Simulation summary

formula & symmetry & method & remark & formation energy per atom [eV atom⁻¹] \\
\hline
monoclinic Li$_2$ZnSiS$_2$Te$_2$ & C2 & DFT (r2SCAN) & - & -0.87 \\
tetragonal Cs$_2$AgI & P4/mmm & rVV10 & doubtful: it includes the strain energy of another functional's geometry & -0.93 \\
tetragonal Zn$_2$GeTe$_4$ & I-42m & hybrid DFT (HSE06) & - & -0.37 \\
InGaAlPTe3 & Cm & hybrid DFT (HSE06) & - & -0.45 \\
tetragonal ordered Rb$_{0.5}$Na$_{0.5}$MgP & P4mm & DFT (LDA) & - & -0.65 \\
trigonal ZnAt$_2$ & P-3m1 & rVV10 & - & -0.48 \\
In2Al3Sb4As & R3m & PET-OMAD-S (machine-learned potential) & - & -0.12 \\
tetragonal ordered Ta$_{0.5}$Nb$_{0.5}$Ru$_2$Cu & I4/mmm & SevenNet-0 (machine-learned potential) & - & -0.01 \\
tetragonal ordered Zr$_2$Si$_{0.5}$Sn$_{0.5}$ & I422 & DFT (r2SCAN) & - & -0.63 \\
orthorhombic ordered Zn$_{0.5}$Hg$_{0.5}$Se$_{0.25}$Te$_{0.75}$ & Pmm2 & N12 & - & -0.28 \\
In5PAs4 & Imm2 & DFT (r2SCAN) & - & -0.39 \\
hexagonal La$_2$PtCuGe$_2$ & P-6m2 & DFT (LDA) & - & -0.86 \\